DFT results

diamond cubic Si [Fd-3m, no. 227], Co$_{\mathrm{Si}}$ defect, charge -2, spin 3/2, about Td symmetry, nucleus: Co with 4 Si at 2.31 Å, part of the defect and with the most spin; DD-PBE0 on HSE06 geometries (remark: sensitive to the k-mesh); Voronoi spin population of the atom 1.944 electrons